{"compound": "α-cristobalite SiO2(101) surface with 4.9 single silanols/nm²", "system": "etch step (*O)SiCl3 + HF(g) → *OH + SiCl3F(g) (HF breaking the last Si-O back bond; once the site has reacted with 2 HCl), 1.63 nm² cell", "method": "r2SCAN+rVV10", "zero-point correction to the activation barrier (from the adsorbed state) [eV]": -0.09, "zero-point correction to the transition-state energy (relative to the separated reactants) [eV]": -0.01, "zero-point correction to the adsorption energy before reaction [eV]": 0.09, "zero-point correction to the reaction energy (from the separated reactants to the separated products) [eV]": 0.09}
{"compound": "H-terminated Ge(100)-(2×1) (one H per dimer atom)", "system": "etch step (*Ge)2(*GeH)Ge• + CH3Cl(g) → (*Ge)2(*GeH)GeCl + CH3(g) (the dangling bond taking Cl from CH3Cl), 1.28 nm² cell", "method": "r2SCAN+rVV10", "zero-point correction to the activation barrier (from the adsorbed state) [eV]": -0.09, "zero-point correction to the transition-state energy (relative to the separated reactants) [eV]": -0.07, "zero-point correction to the adsorption energy before reaction [eV]": 0.02, "zero-point correction to the reaction energy (from the separated reactants to the separated products) [eV]": -0.18}